MgLi6Zn in P4/mmm, same cell size and shape as MgAg6Zn / LDA (VWN) / computed band-gap energy 0.00 eV
AlPb2NbO6 in Pmm2, on the lattice of ScPb2NbO6 / DFT-PBEsol / computed band-gap energy 2.21 eV